Compound, Space group, System, Functional, Median free path (heat carriers) [nm], Median speed (heat carriers) [km/s], Median lifetime (heat carriers) [ps]
barium neodymium indium oxide (BaNdInO4), No. 14, at a temperature of 300 K, r2SCAN meta-GGA, 34, 2.5, 11
CuS7SiSm3, No. 173, at a temperature of 600 K, r2SCAN meta-GGA, 21, 2.5, 7.8
magnesium nickel palladium fluoride (MgNiPdF6), No. 102, at a temperature of 300 K, r²SCAN+U, 28, 2.6, 9.7
GeO6Te2, No. 14, at a temperature of 600 K, r2SCAN meta-GGA, 24, 2.3, 9.1